[r²SCAN] Au2SmSi2 (112) (No. 139): WF = 4.48 eV
[r²SCAN] A15 OsMo3 (211) (No. 223): WF = 4.41 eV
[r²SCAN] NaCuS2 (C2/m), (20-3) surface: WF = 5.19 eV
[r²SCAN] RuSc2 (001) (No. 139): WF = 3.13 eV